First-principles data

With DFT (r2SCAN), we obtain for Au<sub>5</sub>Ag (space group P-62m, hexagonal) a lightness in the CIE L*a*b* color space of 83, an a* of 15, a CIELAB b* of 13 and a CIE 1976 a,b chroma of 20.

With DFT (r2SCAN), we obtain for Be<sub>2</sub>NaCsF<sub>6</sub> (space group C2/c, monoclinic) an energy separation between the two highest valence bands of 0.09 eV.